Calculated properties

r2SCAN+rVV10 run on AgSn2Se3 (130) (C2/m, no. 12) finished: surface energy = 0.4 J/m²
r2SCAN meta-GGA run on ceria (CeO2), (331) facet finished: surface energy = 1.1 J/m² [measured: CeO2 (Fm-3m): mean surface energy 1.16 J/m² (surface enthalpy, anhydrous surface, averaged over facets, calorimetry on nanoparticles)]
r2SCAN+rVV10 run on BaSm2Te4 (100) (Pnma, no. 62) finished: surface energy = 0.5 J/m²
r2SCAN+rVV10 run on Na2Sn2Se3 (321) (I213, no. 199) finished: surface energy = 0.4 J/m²
r2SCAN meta-GGA run on K4Au8Ga (C2/m), (310) surface finished: surface energy = 0.5 J/m²
r2SCAN+rVV10 run on Sr3Sn4Sb (111) (Cmc21, no. 36) finished: surface energy = 0.6 J/m²
DFT (PBEsol) run on ThRu2B2 (011) (Fddd, no. 70) finished: surface energy = 2.4 J/m²
r2SCAN+rVV10 run on SrCuGa (100) (P213, no. 198) finished: surface energy = 1.1 J/m²
r2SCAN+rVV10 run on HgCdTe2 (P-4m2), (001) surface (remark: may be polar) finished: surface energy = 1.1 J/m²
r2SCAN meta-GGA run on CaSnTeO6 (P312), (0001) surface finished: surface energy = 0.9 J/m²
r2SCAN+rVV10 run on RhAl31Bi16Sb16 (30-1) (C2, no. 5) finished: surface energy = 0.7 J/m²
r2SCAN+rVV10 run on K3(SH)S (010) (P21/c, no. 14) finished: surface energy = 0.3 J/m²
r2SCAN meta-GGA run on V6Ni16Si7 (111) (Fm-3m, no. 225) finished: surface energy = 2.3 J/m²
r2SCAN meta-GGA run on Sc2Zr3Ge4 (101) (Pnma, no. 62) finished: surface energy = 1.4 J/m²
r2SCAN meta-GGA run on Sc5C (20-1) (C2/m, no. 12) finished: surface energy = 1.2 J/m²
r2SCAN meta-GGA run on YMn2GeC (100) (Cmcm, no. 63) finished: surface energy = 1.8 J/m²
r2SCAN+rVV10 run on Y6GaTe3Se2 (131) (C2/m, no. 12) finished: surface energy = 0.7 J/m²
r2SCAN meta-GGA run on HfBe5 (30-31) (P6/mmm, no. 191) finished: surface energy = 2.9 J/m²
r2SCAN meta-GGA run on CaPd4As2 (211) (P42/mnm, no. 136) finished: surface energy = 1.0 J/m²
r2SCAN meta-GGA run on Zr3InN (111) (Pm-3m, no. 221) finished: surface energy = 1.7 J/m²
DFT (PBEsol) run on TlCu4Se3 (001) (P4/mmm, no. 123) finished: surface energy = 0.2 J/m²
r2SCAN+rVV10 run on MnP-type PtGe (001) (Pnma, no. 62) finished: surface energy = 1.4 J/m²
r2SCAN meta-GGA run on Th2Zn17-type Y2Co17 (01-11) finished: surface energy = 2.2 J/m²
r2SCAN meta-GGA run on V3Si (P42/n), (100) surface finished: surface energy = 2.5 J/m²